First-principles data

- reaction Co(tmeda)(CH<sub>3</sub>)Cl* + H* → Co(tmeda)Cl* + CH<sub>4</sub>* on Co(0001), tmeda: tetramethylethylenediamine: harmonic transition-state theory on rev-vdW-DF2 (remark: this method missed its lab check on barriers; the barrier may be far too high, as the path may not begin at the reactant's lowest pose; only an estimate, as no saddle converged; further bonds break past the saddle) base-10 logarithm of the per-site forward rate constant in s⁻¹ at 200 °C and unit coverages -3.7, base-10 logarithm of the per-site forward rate constant in s⁻¹ at 300 °C and unit coverages -0.9, base-10 logarithm of the per-site forward rate constant in s⁻¹ at 400 °C and unit coverages 1.1